Compound; Symmetry; System; Functional; Remark; Energy relative to the P3m1 order with 20% unlike pairs [meV/atom]
trigonal ordered W0.5Mo0.5SiC2; P3m1, trigonal; P3m1 order with 10% unlike pairs; r2SCAN; doubtful: it includes the strain energy of another functional's geometry; 14.69
trigonal ordered Mg0.25Cd0.25Zn0.5S; P3m1, trigonal; P3m1 order with 30% unlike pairs; WC; doubtful: it includes the strain energy of another functional's geometry; 2.774
trigonal ordered Sc0.25Ga0.25Al0.5N; P3m1, trigonal; P3m1 order with 40% unlike pairs; MACE-MPA-0 (machine-learned potential); -; 6.020
trigonal ordered InP0.25As0.5Sb0.25; P3m1, trigonal; P3m1 order with 40% unlike pairs; r2SCAN; -; -0.135